First-principles data

Within r²SCAN, CuC2N8·H2O (C2/c, monoclinic) is found to have an electron DOS effective mass of 15 m_e, an effective DOS Nc (T = 300 K) of 1.5e+21 cm⁻³, an energy offset of the next same-spin conduction band of 2.22 eV, a hole effective mass mp* of 7.7 m_e, a mh* (DOS) of 8.5 m_e and a VB effective density of states at 300 K of 6.3e+20 cm⁻³. LaPb2KSe4 (P2/m, monoclinic) was studied in r2SCAN+rVV10, where its electron DOS effective mass equals 0.47 m_e, its effective DOS Nc (T = 300 K) equals 8e+18 cm⁻³, its energy difference between the first and second conduction bands equals 0.42 eV, its hole effective mass mp* equals 0.84 m_e, its mh* (DOS) equals 0.81 m_e and its VB effective density of states at 300 K equals 1.8e+19 cm⁻³. Within r²SCAN, Ba3B2N4 (P212121) is found to have an electron DOS effective mass of 1.4 m_e, an effective DOS Nc (T = 300 K) of 4.4e+19 cm⁻³, an energy difference between the first and second conduction bands of 0.06 eV, a hole effective mass mp* of 6.5 m_e, a mh* (DOS) of 11 m_e and a VB effective density of states at 300 K of 9.2e+20 cm⁻³. Within r2SCAN+rVV10, RaSeF (C2/m, monoclinic) is found to have an electron DOS effective mass of 2.1 m_e, an effective DOS Nc (T = 300 K) of 7.8e+19 cm⁻³, an energy difference between the first and second conduction bands of 1.91 eV, a hole effective mass mp* of 2.2 m_e, a mh* (DOS) of 5.7 m_e and a VB effective density of states at 300 K of 3.4e+20 cm⁻³. Within r²SCAN, GaAg2BSe4 (I-4, tetragonal) is found to have an electron DOS effective mass of 0.13 m_e, an effective DOS Nc (T = 300 K) of 1.2e+18 cm⁻³, an energy difference between the first and second conduction bands of 1.13 eV, a hole effective mass mp* of 0.88 m_e, a mh* (DOS) of 2.3 m_e and a VB effective density of states at 300 K of 8.6e+19 cm⁻³. Within r²SCAN, yttrium oxyborate (Cmc2_1, orthorhombic) is found to have an electron DOS effective mass of 7.6 m_e, an effective DOS Nc (T = 300 K) of 5.3e+20 cm⁻³, an energy difference between the first and second conduction bands of 0.00 eV, a hole effective mass mp* of 1.7 m_e, a mh* (DOS) of 2.9 m_e and a VB effective density of states at 300 K of 1.3e+20 cm⁻³. KBiO3 (Pn-3) was studied in r²SCAN, where its electron DOS effective mass equals 0.41 m_e, its effective DOS Nc (T = 300 K) equals 6.5e+18 cm⁻³, its energy difference between the first and second conduction bands equals 1.14 eV, its hole effective mass mp* equals 7.7 m_e, its mh* (DOS) equals 4.6 m_e and its VB effective density of states at 300 K equals 2.5e+20 cm⁻³. Within r2SCAN+U, CuFe5O8 (F-43m) is found to have an electron DOS effective mass of 1.7 m_e, an effective DOS Nc (T = 300 K) of 5.8e+19 cm⁻³, an energy offset of the next same-spin conduction band of 0.00 eV, an energy of the opposite-spin conduction band minimum above the CBM of 0.52 eV, a hole effective mass mp* of 3.2 m_e and a mh* (DOS) of 5.1 m_e. Within r²SCAN, KPuO2(NO3)3 (C2/c) is found to have an electron DOS effective mass of 23 m_e, an effective DOS Nc (T = 300 K) of 2.8e+21 cm⁻³, an energy offset of the next same-spin conduction band of 0.00 eV, an energy of the opposite-spin conduction band minimum above the CBM of 0.41 eV, a mh* (DOS) of 21 m_e and a VB effective density of states at 300 K of 2.3e+21 cm⁻³. Pb4SeCl6 (Cm, monoclinic) was studied in r2SCAN+rVV10, where its electron DOS effective mass equals 0.49 m_e, its effective DOS Nc (T = 300 K) equals 8.6e+18 cm⁻³, its energy difference between the first and second conduction bands equals 0.66 eV, its hole effective mass mp* equals 2.8 m_e, its mh* (DOS) equals 6.0 m_e and its VB effective density of states at 300 K equals 3.7e+20 cm⁻³. PaCrBiO5 (C2/c, monoclinic) was studied in r2SCAN+U, where its electron DOS effective mass equals 1.5 m_e, its effective DOS Nc (T = 300 K) equals 4.4e+19 cm⁻³, its energy offset of the next same-spin conduction band equals 0.98 eV, its hole effective mass mp* equals 8.0 m_e, its mh* (DOS) equals 11 m_e and its VB effective density of states at 300 K equals 9.3e+20 cm⁻³. MoGaSr4O8 (Cmmm, orthorhombic) was studied in r2SCAN+U, where its electron DOS effective mass equals 3.2 m_e, its effective DOS Nc (T = 300 K) equals 1.4e+20 cm⁻³, its energy offset of the next same-spin conduction band equals 0.08 eV, its hole effective mass mp* equals 33 m_e, its mh* (DOS) equals 15 m_e and its VB effective density of states at 300 K equals 1.4e+21 cm⁻³. K4AgBr5 (I4) was studied in r2SCAN+rVV10, where its electron DOS effective mass equals 0.41 m_e, its effective DOS Nc (T = 300 K) equals 6.7e+18 cm⁻³, its energy difference between the first and second conduction bands equals 2.40 eV, its hole effective mass mp* equals 2.3 m_e, its mh* (DOS) equals 8.2 m_e and its VB effective density of states at 300 K equals 5.9e+20 cm⁻³. Y2SrSi3O10 (P2_1/m, monoclinic) was studied in r²SCAN, where its electron DOS effective mass equals 0.49 m_e, its effective DOS Nc (T = 300 K) equals 8.5e+18 cm⁻³, its energy difference between the first and second conduction bands equals 0.70 eV, its hole effective mass mp* equals 5.4 m_e, its mh* (DOS) equals 6.0 m_e and its VB effective density of states at 300 K equals 3.7e+20 cm⁻³. Within r2SCAN+rVV10, AlInSe3 (P6_1, hexagonal) is found to have an electron DOS effective mass of 0.98 m_e, an effective DOS Nc (T = 300 K) of 2.4e+19 cm⁻³, an energy difference between the first and second conduction bands of 0.08 eV, a hole effective mass mp* of 1.7 m_e, a mh* (DOS) of 5.7 m_e and a VB effective density of states at 300 K of 3.4e+20 cm⁻³. Within r2SCAN+U, VCoO3 (P-1, triclinic) is found to have an electron DOS effective mass of 14 m_e, an effective DOS Nc (T = 300 K) of 1.4e+21 cm⁻³, an energy offset of the next same-spin conduction band of 0.04 eV, a hole effective mass mp* of 17 m_e, a mh* (DOS) of 20 m_e and a VB effective density of states at 300 K of 2.2e+21 cm⁻³. Within r²SCAN, Na2(OH)Cl (P21/m) is found to have an electron DOS effective mass of 0.45 m_e, an effective DOS Nc (T = 300 K) of 7.5e+18 cm⁻³, an energy difference between the first and second conduction bands of 2.79 eV, a hole effective mass mp* of 4.1 m_e, a mh* (DOS) of 8.1 m_e and a VB effective density of states at 300 K of 5.8e+20 cm⁻³. Sr3N2 (R-3c) was studied in r²SCAN, where its electron DOS effective mass equals 0.25 m_e, its effective DOS Nc (T = 300 K) equals 3.2e+18 cm⁻³, its energy difference between the first and second conduction bands equals 2.10 eV, its hole effective mass mp* equals 2.6 m_e, its mh* (DOS) equals 7.8 m_e and its VB effective density of states at 300 K equals 5.4e+20 cm⁻³. Within r2SCAN+rVV10, WTeSe (P-3m1, trigonal) is found to have an electron DOS effective mass of 1.5 m_e, an effective DOS Nc (T = 300 K) of 4.8e+19 cm⁻³, an energy difference between the first and second conduction bands of 0.00 eV, a hole effective mass mp* of 0.83 m_e, a mh* (DOS) of 1.3 m_e and a VB effective density of states at 300 K of 3.9e+19 cm⁻³. Pu2CuKCl8 (P-1, triclinic) was studied in r2SCAN+rVV10, where its electron DOS effective mass equals 8.9 m_e, its effective DOS Nc (T = 300 K) equals 6.6e+20 cm⁻³, its energy offset of the next same-spin conduction band equals 0.00 eV, its energy of the opposite-spin conduction band minimum above the CBM equals 1.64 eV, its hole effective mass mp* equals 26 m_e and its mh* (DOS) equals 9.7 m_e. C12H10Cl2N6O8 (P-1) was studied in r2SCAN+rVV10, where its electron DOS effective mass equals 7.5 m_e, its effective DOS Nc (T = 300 K) equals 5.1e+20 cm⁻³, its energy difference between the first and second conduction bands equals 0.18 eV, its hole effective mass mp* equals 6.6 m_e, its mh* (DOS) equals 8.5 m_e and its VB effective density of states at 300 K equals 6.2e+20 cm⁻³. Rb4H2S (I4_1/amd, tetragonal) was studied in r2SCAN+rVV10, where its electron DOS effective mass equals 9.5 m_e, its effective DOS Nc (T = 300 K) equals 7.3e+20 cm⁻³, its energy difference between the first and second conduction bands equals 0.07 eV, its hole effective mass mp* equals 19 m_e, its mh* (DOS) equals 22 m_e and its VB effective density of states at 300 K equals 2.5e+21 cm⁻³. Within r2SCAN+rVV10, Pr2TeS2 (P-3m1, trigonal) is found to have an electron DOS effective mass of 0.88 m_e, an effective DOS Nc (T = 300 K) of 2.1e+19 cm⁻³, an energy difference between the first and second conduction bands of 1.27 eV, a hole effective mass mp* of 0.60 m_e, a mh* (DOS) of 0.55 m_e and a VB effective density of states at 300 K of 1e+19 cm⁻³. CoI2·2H2O (P-1, triclinic) was studied in r2SCAN+U+rVV10, where its electron DOS effective mass equals 15 m_e, its effective DOS Nc (T = 300 K) equals 1.4e+21 cm⁻³, its energy offset of the next same-spin conduction band equals 0.28 eV, its hole effective mass mp* equals 0.89 m_e, its mh* (DOS) equals 3.9 m_e and its VB effective density of states at 300 K equals 2e+20 cm⁻³.